Computed values

- alpha-SnO (space group P4/nmm), sheet, 4 layers: optB88-vdW ionization potential (IP) 4.40 eV [experiment: SnO (P4/nmm): ionisation energy = 4.65 eV (film, p-type, measured in air, photoelectron spectroscopy in air)]
- LiBC(11-20) (space group #194), 8.2 Å film: PBEsol ionization potential (IP) 4.54 eV
- Sr3LaSi8 (space group #155), gallium atom occupying a silicon lattice site (site 1 of 2), 1 in 16: r2SCAN+SOC (remark: doubtful: it includes the strain energy of another functional's geometry) substitutional energy -0.40 eV
- Fe2CoNi(110) (space group #123), 8.1 Å film: PBE calculated band gap 0.00 eV
- FeI2 (space group P-3m1), sheet, 3 layers: rev-vdW-DF2 (remark: not the ground state) work function φ 5.15 eV
- InS (space group #12), 2D sheet, 2 layers: PBEsol+D3 electron affinity (EA) 3.88 eV
- Ta5SbAs3 (space group #8): PBEsol density of states N(E) averaged over approximately E_F ± 0.4 eV 0.358 states/eV per atom, energy relative to the composition-weighted average of Ta5As4 and Ta5Sb4 in their I4/m forms -2.019 meV per atom
- Hf5NbC6 (space group #12): PBE formation enthalpy -0.96 eV per atom
- Sr6In12PbAs11 (space group P31m): PBEsol (remark: doubtful) maximum local spin moment 0.040 Bohr magnetons
- TiNb2MoSi8 (space group #21), germanium atom occupying a silicon lattice site (next to 1 Mo, 3 Nb, 9 Si and 1 Ti), 1 in 16: rev-vdW-DF2 (remark: doubtful: it includes the strain energy of another functional's geometry) substitutional energy 0.52 eV
- BaSi2(11-20) (space group #191), 4.1 Å film: r2SCAN (remark: doubtful: it includes the strain energy of another functional's geometry) γ_surf 0.53 J m⁻²
- SnTe (space group R-3m), sheet, 1 layer: rev-vdW-DF2 electron affinity (EA) 4.13 eV [experiment: SnTe (cubic, Fm-3m): electron affinity = 4.5 eV (298 K)]
- face-centered cubic Ru(111), 19.6 Å film: r2SCAN+rVV10 γ_surf 3.04 J m⁻²
- rocksalt TiN: PBE density of states N(E) averaged over approximately E_F ± 0.2 eV 0.425 states/eV per atom, average band velocity magnitude at E_F 7.023 10⁵ m/s
- FeGa(110) (space group #221), 8.1 Å film: PBEsol density of states N(E) averaged over approximately E_F ± 0.2 eV 0.945 states/eV per atom, DOS spin polarization near E_F -37.77 %, maximum local spin moment 2.212 Bohr magnetons
- In2Al5 (space group C2/m), (100) surface, 13.4 Å film: RPBE (remark: doubtful) density of states N(E) averaged over approximately E_F ± 0.2 eV 0.450 states/eV per atom
- Hf4PdCd (space group #12): PBEsol density of states N(E) averaged over approximately E_F ± 0.2 eV 0.519 states/eV per atom
- In2SSe, sheet: PBE lattice constant a 4.001 angstrom, average nearest-neighbor distance ⟨d_NN⟩ 2.617 angstrom, distance between the outermost atomic planes 5.279 angstrom, mean separation ⟨d⟩ between sulfur and its 3 closest neighbors 2.572 angstrom
- Hf2Au (space group I4/mmm), (001) surface, 11.5 Å film: PW91 density of states N(E) averaged over approximately E_F ± 0.2 eV 1.385 states/eV per atom
- ZnS (space group P42/mnm), (001) surface, 3.8 Å film: PBE (remark: doubtful: it includes the strain energy of another functional's geometry) γ_surf 0.47 J m⁻²
- TaSn2S5Se, 2D sheet: r2SCAN (remark: doubtful) work function φ 5.80 eV
- Co4GeSi3 (space group #146), neutral silicon-on-germanium antisite defect, 32-atom cell, from the pure elements: TPSS (remark: doubtful: it includes the strain energy of another functional's geometry) E_f -0.80 eV
- NbMn, (010) film, about 11 Å thick ({110} on the underlying cubic axes), with Ti for the outermost Mn: vdW-DF-cx work function φ 4.29 eV
- ThSc3As4 (space group Pm-3m), La substituting for Th, 1 in 4: r2SCAN (remark: doubtful) substitutional energy -0.10 eV
- Ti3Nb2C2N3 (space group #44): PET-OMat-S (machine-learned potential) atomic volume 10.4 Å^3/atom
- α-LiGaO2 (space group #166), neutral lithium-on-gallium antisite defect, 28-atom cell, from the pure elements: LDA E_f 4.08 eV
- HfSnMoS6, indium atom occupying a tin lattice site in a sheet, 1 in 4: r2SCAN (remark: doubtful: the moment doesn't fit the electron count, so bands are partly filled on this k-mesh) calculated E_LUMO − E_HOMO 0.000 eV
- MoRu(11-20) (space group #187), 9.7 Å film: PBEsol density of states N(E) averaged over approximately E_F ± 0.2 eV 1.062 states/eV per atom
- MgScPtSi(10-10) (space group #186), 3.7 Å film: PBEsol γ_surf 1.65 J m⁻²
- HfZrCN (space group #156), tungsten atom occupying a zirconium lattice site, 25% W: PBE density of states N(E) averaged over approximately E_F ± 0.4 eV 0.265 states/eV per atom
- fcc Ir(001) (space group #225), 9.7 Å film: PBE work function φ 5.58 eV [experiment: work function = 5.67 eV (fcc, single crystal, (001) face)]
- H4AsF (space group #36): HSE06@PBE calculated band gap 5.91 eV